Calculations on In₃Ga₃S₃TeSe₂ (space group P31m, trigonal) with PBEsol+D3(BJ) yield a V/N of 24.5 Å³/atom.